| Formula | Symmetry | System | Theory | Result |
|---|---|---|---|---|
| LaPt$_2$SnP (110) | P4/nmm, tetragonal | slab thickness = 8.9 Å | HISS | calculated band gap 0.00 eV |
| SrLaO$_4$ | Cm, monoclinic | - | r2SCAN+D3(BJ)-ATM | DOS near E$_F$ (about ±0.2 eV) 1.169 states/eV per atom |